Calculated properties

formula & case & method & remark & result \\
\hline
clean (0001) surface of cobalt & surface Co atom (bonded to 9 Co, and to C and Pt of the adsorbate; 0.2 Å above the adsorbate-free surface's top heavy atom; one of 2 alike) beside reacted Pt(MeCp)Me3 (split into C7H10Pt (on Co) and 2 × CH3 (on Co)), coverage 1.19 per nm² & r2SCAN ΔSCF on r2SCAN+rVV10 geometries & its lab check passed, but had no case like this; other products may be lower; about the mean of a spin-split line & Co 2p3/2 BE shift from the substrate signal -0.14 eV; initial-state Co 2p3/2 chemical shift referenced to the substrate signal -0.11 eV; Co 2p3/2 final-state shift vs. the substrate line -0.03 eV \\
clean CoSi2(111) with the surface stacking sequence Si/Co/Si & surface Co atom (bonded to 7 Si, and to Si of the adsorbate; 0.5 Å below the adsorbate-free surface's top heavy atom) beside reacted SiH4 (split into SiH3 (on Co) and H (on Co and Si)), coverage 0.91 per nm² & RPBE ΔSCF on r2SCAN+rVV10 geometries & its lab check passed, but had no case like this; other products may be lower & Co 2p3/2 BE shift from the substrate signal -0.02 eV \\